DFT results

Compound  Symmetry  Theory  Calculated direct band gap [eV]
trigonal Nb2S2BrCl  P3m1  vdW-DF-cx  0.88
monoclinic GeSi2O6  P21/c  HSE06  6.54